Simulation summary

crystal & symmetry & case & functional & remark & surface energy γ [J/m2] \\
\hline
Sr2Pd4As3 & I-4m2 & (100) surface, 4.3 Å film & r2SCAN+D3(BJ)-ATM & - & 1.24 \\
Ti5Pd3 & P4/mmm & (110) surface, 6.1 Å film & r²SCAN & - & 2.02 \\
orthorhombic Sr$_{3}$Al$_{2}$Sn$_{2}$ & Immm & (100) facet, t$_{film}$ = 6.7 Å & rev-vdW-DF2 & doubtful: it includes the strain energy of another functional's geometry & 0.89 \\
tetragonal HfPd$_{2}$Au & P4/mmm & (110) facet, t$_{film}$ = 12.1 Å & MACE-MPA-0 (machine-learned potential) & - & 1.09 \\
rhombohedral polonium & - & (10-10) facet, t$_{film}$ = 12.4 Å & GGA-PBEsol & - & 0.30 \\
trigonal SrMgCu$_{2}$Zn$_{2}$ & P-3m1 & (11-20) facet, t$_{film}$ = 8.6 Å & SevenNet-0 (machine-learned potential) & - & 0.70 \\
TiPdGe & P63mc & (11-20) surface, 8.4 Å film & GGA-PBEsol & - & 1.92 \\
anti-K2NiF4-type K$_{4}$OBr$_{2}$ & - & (100) facet, t$_{film}$ = 12.8 Å & r2SCAN+D4 & - & 0.24 \\
Y2HfP3 & I4/mmm & (110) surface, 13.6 Å film & r2SCAN+SOC & doubtful: it includes the strain energy of another functional's geometry & 0.73 \\
tetragonal SrMg$_{2}$PtGe & I4mm & (100) facet, t$_{film}$ = 6.6 Å & SG4 & - & 1.09 \\
tetragonal ScV$_{4}$Ru$_{5}$ & P4/mmm & (110) facet, t$_{film}$ = 8.5 Å & PET-OMAD-S (machine-learned potential) & - & 2.27 \\
Au2Sn2Sb & Cmc21 & (010) surface, 12.6 Å film & HSE12s & doubtful: it includes the strain energy of another functional's geometry & 0.47 \\
trigonal PbSnS$_{2}$ & P-3m1 & (10-10) facet, t$_{film}$ = 4.7 Å & PET-OMat-S (machine-learned potential) & - & 0.20 \\
tetragonal MgYSn$_{2}$ & I4/mmm & (100) facet, t$_{film}$ = 9.0 Å & MACE-MPA-0 (machine-learned potential) & - & 0.62 \\
tetragonal BeZnSn$_{2}$As$_{4}$ & I-42m & (100) facet, t$_{film}$ = 5.8 Å & r²SCAN & - & 0.85 \\
cubic Li$_{2}$NiIn & F-43m & (110) facet, t$_{film}$ = 8.7 Å & r²SCAN & - & 0.99 \\